Compound	System	Functional	Remark	¹⁷O quadrupolar coupling constant C_Q [MHz]	Quadrupolar asymmetry parameter η_Q
reduced-density amorphous InGaZnO₄ (ρ = 5.24 g cm⁻³)	O atom (bonded to 1 In, 1 Ga and 1 Zn at 1.87 to 2.12 Å), quenched sample no. 1, free of defects	r2SCAN	such values missed their lab check; a learned potential made the glass	4.73	0.15